Computed values

According to GGA-PBEsol, ordered Mg0.5Cd0.25Zn0.25S in P3m1 has a lowest optical phonon at the zone centre (negative if imaginary) of 39.55 cm⁻¹, a mean electronic relative permittivity of 5.040 and a long-wavelength refractive index (mean over directions) of 2.245. According to GGA-PBEsol, BaMn2F6 (barium manganese fluoride) in P-31m has a lowest optical phonon at the zone centre (negative if imaginary) of 60.53 cm⁻¹. At the GGA-PBEsol level, the Ti-V-Fe compound TiV2Fe in Immm shows a lowest optical phonon at the zone centre (negative if imaginary) of 187.5 cm⁻¹. At the PET-MAD-S 1.6 (machine-learned potential) level, Fr2HfF6 (francium hafnium fluoride) in P-3m1 shows a lowest optical phonon at the zone centre (negative if imaginary) of 46.17 cm⁻¹. At the MACE-MPA-0 (machine-learned potential) level, CaZnCdSeO6 in R3 shows a lowest optical phonon at the zone centre (negative if imaginary) of 73.71 cm⁻¹. According to MACE-MPA-0 (machine-learned potential), Mn5Ga2C3 (manganese gallium carbide) in R-3m has a lowest optical phonon at the zone centre (negative if imaginary) of 58.79 cm⁻¹. At the PET-OMat-S (machine-learned potential) level, the Rh-Cu compound RhCu11 in C2/m shows a lowest optical phonon at the zone centre (negative if imaginary) of 107.8 cm⁻¹. At the GGA-PBEsol level, HfZr2C2 (hafnium zirconium carbide) in Immm shows a lowest optical phonon at the zone centre (negative if imaginary) of 140.4 cm⁻¹.